According to r2SCAN+U, Ni$_5$VO$_4$(BO$_3$)$_2$ (Pmc2$_1$, no. 26) has a PDOS(E$_F$) of nickel 3d orbitals per eV per atom of Ni of 0.15, a PDOS(E$_F$) of vanadium 3d orbitals per eV per atom of V of 0.61, a PDOS(E$_F$) of boron 2p orbitals per eV per atom of B of 0.006 and a PDOS(E$_F$) of oxygen 2p orbitals per eV per atom of O of 0.14.
According to r2SCAN meta-GGA, Y$_5$ScRu$_6$ (Immm, no. 71) has a PDOS(E$_F$) of yttrium 4d orbitals per eV per atom of Y of 0.39, a PDOS(E$_F$) of scandium 3d orbitals per eV per atom of Sc of 0.36 and a PDOS(E$_F$) of ruthenium 4d orbitals per eV per atom of Ru of 0.65.
According to r2SCAN+rVV10, La$_4$PTe$_3$ (R$\bar{3}$m, no. 166) has a PDOS(E$_F$) of lanthanum 5d orbitals per eV per atom of La of 0.73, a PDOS(E$_F$) of lanthanum 4f orbitals per eV per atom of La of 0.14, a PDOS(E$_F$) of phosphorus 3p orbitals per eV per atom of P of 0.058, a PDOS(E$_F$) of tellurium 5s orbitals per eV per atom of Te of 0.003 and a PDOS(E$_F$) of tellurium 5p orbitals per eV per atom of Te of 0.069.
At the r2SCAN meta-GGA level, NbPtGe (P$\bar{6}$2m, no. 189) shows a PDOS(E$_F$) of niobium 4d orbitals per eV per atom of Nb of 0.69, a PDOS(E$_F$) of platinum 5d orbitals per eV per atom of Pt of 0.16, a PDOS(E$_F$) of germanium 4s orbitals per eV per atom of Ge of 0.010 and a PDOS(E$_F$) of germanium 4p orbitals per eV per atom of Ge of 0.037.